Calculated properties

compound  case  functional  remark  result
the aqueous cleavage of the Ta-O bond of TaO(OH)2-OTaO(OH)2 (a cluster model of Ta2O5) by F⁻  2 further explicit waters, etchant at 1 mol/L, a path on which the metal first binds the new group  PBE0-D3(BJ)/SMD//B3LYP-D4  this method missed its lab check; includes the metal's uptake of water; the metal may hold too few waters; forms with a further bridge, which can be much lower, were left out  reactant-complex free energy at 25 °C, referenced to the free reactants -47.5 kJ/mol; ΔG of TS1 for Ta-F bond formation at 25 °C with respect to the separate reactants -27.1 kJ/mol; free energy at 25 °C of the intermediate with the bond unbroken and a new non-aqua ligand on the metal centre, relative to the isolated reactants -76.1 kJ/mol; product-complex free energy at 25 °C, referenced to the free reactants -42.2 kJ/mol
aqueous cleavage of the Ge-Ge bond of Ge(OGeH3)(GeH3)2-GeH3 (a cluster model of germanium under its native oxide) by HF  3 additional explicit water molecules, 1 M etchant, direct pathway without adduct formation  LC-ωPBE-D3(BJ)/SMD//B3LYP-D4  this method missed its lab check  reactant-complex free energy at 25 °C, referenced to the free reactants 13.5 kJ/mol; first-step activation free energy measured from the separated reactants (Ge–F formation with Ge–Ge scission and H transfer, 25 °C) 155.7 kJ/mol; Gibbs free energy of the intermediate (bond cleaved, new group on the central atom) relative to the separated reactants at 25 °C 136.2 kJ/mol; product-complex free energy at 25 °C, referenced to the free reactants 7.6 kJ/mol